{"compound": "cubic SrBa2SeO6", "space_group": "#225", "system": "vanadium atom occupying a strontium lattice site, in the growth that favours it most", "method": "r2SCAN with HSE06 band edges", "remark": "further charges may be stable", "E_form at the VBM (q = +2) [eV]": -0.54, "E_form at the VBM (q = +1) [eV]": 2.17, "E_form at the VBM (q = 0) [eV]": 5.25, "E_form at the VBM (q = -1) [eV]": 8.28, "E_form at the VBM (q = -2) [eV]": 11.36}
{"compound": "Bi6HfO8(PO4)2", "space_group": "C2", "system": "Hf on Bi's site, site 4c at 0.17 0.5 0.68, in the growth that favours it most", "method": "r2SCAN with HSE06 band edges", "remark": "further charges may be stable", "E_form at the VBM (q = +1) [eV]": -1.40}
{"compound": "Sr2CaWO6", "space_group": "P21/c", "system": "Nb on W's site, in the growth that favours it most", "method": "r2SCAN with HSE06 band edges", "E_form at the VBM (q = 0) [eV]": 1.03, "E_form at the VBM (q = -1) [eV]": 2.45}
{"compound": "orthorhombic Sr2BN2F", "space_group": "#62", "system": "antisite nitrogen on the boron sublattice (N(B)), in the growth that favours it most", "method": "r2SCAN with HSE06 band edges", "remark": "further charges may be stable", "E_form at the VBM (q = +2) [eV]": -1.10, "E_form at the VBM (q = +1) [eV]": 0.21, "E_form at the VBM (q = 0) [eV]": 1.50}
{"compound": "SrSiN2", "space_group": "P21/c", "system": "interstitial Si, in the growth that favours it most", "method": "r2SCAN with HSE06 band edges", "remark": "further charges may be stable", "E_form at the VBM (q = +4) [eV]": 0.03, "E_form at the VBM (q = +3) [eV]": 0.99}
{"compound": "Bi2O2(TeO3)", "space_group": "Aem2", "system": "Sn on Bi's site, site 4c at 0.38 0.25 0.48, in the growth that favours it most", "method": "r2SCAN+rVV10 with HSE06 band edges", "E_form at the VBM (q = +1) [eV]": -0.53}
{"compound": "Ba2P2TeO9", "space_group": "P-1", "system": "Cl on O's site, site 2i at 0.04 0.71 0.35, in the growth that favours it most", "method": "r2SCAN with HSE06 band edges", "remark": "further charges may be stable", "E_form at the VBM (q = +1) [eV]": -0.68}
{"compound": "triclinic Bi3SbO7", "space_group": "#2", "system": "chromium atom occupying an antimony lattice site (Cr(Sb)), site 1a at 0 0 0, in the growth that favours it most", "method": "r2SCAN with HSE06 band edges", "E_form at the VBM (q = +1) [eV]": 0.31}